{"compound": "Np2O2Cl4F", "space_group": "C2/m", "method": "r²SCAN+U", "mean Bader basin volume V_Bader of Np [Å³]": 16.9, "mean Bader basin volume V_Bader of O [Å³]": 16.4, "mean Bader basin volume V_Bader of Cl [Å³]": 30.8, "mean Bader basin volume V_Bader of F [Å³]": 15.7}
{"compound": "C14H20N2O10", "space_group": "P-1", "method": "r²SCAN+rVV10", "mean Bader basin volume V_Bader of C [Å³]": 7.7, "mean Bader basin volume V_Bader of H [Å³]": 4.2, "mean Bader basin volume V_Bader of O [Å³]": 17.1, "mean Bader basin volume V_Bader of N [Å³]": 9.9}
{"compound": "Mg6PdAg5", "space_group": "P2/m", "method": "r²SCAN", "mean Bader basin volume V_Bader of Mg [Å³]": 6.1, "mean Bader basin volume V_Bader of Pd [Å³]": 30.4, "mean Bader basin volume V_Bader of Ag [Å³]": 28.9}
{"compound": "K6IBr5", "space_group": "C2/m", "method": "r²SCAN+rVV10", "mean Bader basin volume V_Bader of K [Å³]": 22.1, "mean Bader basin volume V_Bader of I [Å³]": 58.8, "mean Bader basin volume V_Bader of Br [Å³]": 48.7}
{"compound": "Tl2Ba4Cu2HgO10", "space_group": "I4/mmm", "method": "r²SCAN+U", "mean Bader basin volume V_Bader of Tl [Å³]": 19.3, "mean Bader basin volume V_Bader of Ba [Å³]": 23.3, "mean Bader basin volume V_Bader of Cu [Å³]": 10.0, "mean Bader basin volume V_Bader of Hg [Å³]": 31.9, "mean Bader basin volume V_Bader of O [Å³]": 14.0}
{"compound": "Ca5CdPb3", "space_group": "P63/mcm", "method": "r²SCAN", "mean Bader basin volume V_Bader of Ca [Å³]": 16.1, "mean Bader basin volume V_Bader of Cd [Å³]": 34.0, "mean Bader basin volume V_Bader of Pb [Å³]": 52.4}
{"compound": "Y3Al3Si2", "space_group": "Cmcm", "method": "r²SCAN", "mean Bader basin volume V_Bader of Y [Å³]": 17.1, "mean Bader basin volume V_Bader of Al [Å³]": 17.6, "mean Bader basin volume V_Bader of Si [Å³]": 32.0}
{"compound": "La4Mg3Ni2", "space_group": "P2/m", "method": "r²SCAN", "mean Bader basin volume V_Bader of La [Å³]": 28.5, "mean Bader basin volume V_Bader of Mg [Å³]": 26.7, "mean Bader basin volume V_Bader of Ni [Å³]": 24.9}
{"compound": "Sr3Ag3Al8", "space_group": "Immm", "method": "r²SCAN", "mean Bader basin volume V_Bader of Sr [Å³]": 18.9, "mean Bader basin volume V_Bader of Ag [Å³]": 26.0, "mean Bader basin volume V_Bader of Al [Å³]": 21.2}
{"compound": "FePt2", "space_group": "C2/m", "method": "r²SCAN", "mean Bader basin volume V_Bader of Fe [Å³]": 10.0, "mean Bader basin volume V_Bader of Pt [Å³]": 16.8}
{"compound": "NaNd3GeS7", "space_group": "P63", "method": "r²SCAN", "mean Bader basin volume V_Bader of Na [Å³]": 7.7, "mean Bader basin volume V_Bader of Nd [Å³]": 19.0, "mean Bader basin volume V_Bader of Ge [Å³]": 11.9, "mean Bader basin volume V_Bader of S [Å³]": 27.3}
{"compound": "MgNi2O4", "space_group": "Pmmn", "method": "r²SCAN+U", "mean Bader basin volume V_Bader of Mg [Å³]": 5.1, "mean Bader basin volume V_Bader of Ni [Å³]": 7.4, "mean Bader basin volume V_Bader of O [Å³]": 12.5}